DFT results

gaseous Sr(O2CH)2⁺, doublet, rearranged, cation of: bis(formato)strontium | ωB97X-D3(BJ) | distance between the closest pair of strontium and oxygen atoms: 2.347 Å